DFT results

With r2SCAN, we obtain for a (100) film of Sc4FeCo3 (about 9 Å thick ({110} on the underlying cubic axes)) (remark: doubtful) a magnetic moment of 0.37 Bohr magnetons per atom. Calculations on a U₂Ni₂In(100) slab (P4/mbm) (3.7 Å thick film) with r2SCAN yield a magnetic moment of 1.24 Bohr magnetons per atom. With HSE06, we obtain for YHo₂Cs₃Se₆ (C2/m) (remark: not the ground state) a magnetic moment of 0.67 Bohr magnetons per atom. With PBEsol+SOC, we obtain for the (11-20) surface of BaMoF6 (R-3m) (3.7 Å film) a magnetic moment of 0.25 Bohr magnetons per atom. With HISS, we obtain for a KMoPO₅Cl(100) slab (P4/nmm) (12.9 Å thick film) a magnetic moment of 0.11 Bohr magnetons per atom. Calculations on a Cs₂NaTiCl₆(110) slab (Fm3̄m) (7.3 Å thick film) with LDA yield a magnetic moment of 0.10 Bohr magnetons per atom. With PBEsol+SOC, we obtain for the (100) surface of UAsTe (P4/nmm) (10.2 Å film) a magnetic moment of 0.50 Bohr magnetons per atom. With r2SCAN, we obtain for the (001) surface of Pt2Ni (I41/amd) (17.1 Å film) a magnetic moment of 0.56 Bohr magnetons per atom. With r2SCAN, we obtain for a Cs₂SrMnBr₆(101̄0) slab (P3̄m1) (6.7 Å thick film) a magnetic moment of 0.50 Bohr magnetons per atom. Calculations on SmZn₂Al₂ (I4/mmm) with r2SCAN (remark: not the ground state) yield a magnetic moment of 1.15 Bohr magnetons per atom. Calculations on a MnRuNiGa(110) slab (F4̄3m) (8.3 Å thick film) with PBEsol yield a magnetic moment of 0.87 Bohr magnetons per atom. With HSE06+D3, we obtain for a sheet of PbMnBr4 (P2/m) (2 layers) a magnetic moment of 0.83 Bohr magnetons per atom. With LDA, we obtain for NbMoHfTiO8 (P2) a magnetic moment of 0.22 Bohr magnetons per atom. With r2SCAN, we obtain for CoSb2F12 (P-1) a magnetic moment of 0.20 Bohr magnetons per atom. With r2SCAN, we obtain for a CrFe₂Pd₈(001) slab (C2/m) (11.6 Å thick film) (remark: not the ground state) a magnetic moment of 1.13 Bohr magnetons per atom. With r2SCAN, we obtain for Ba2VO4 (I4/mmm) a magnetic moment of 0.14 Bohr magnetons per atom.